According to RPBE+D3+SOC, orthorhombic CsLaSi₄ in C222₁, no. 20 (remark: doubtful: it includes the strain energy of another functional's geometry) has a formation enthalpy of -0.08 eV/atom.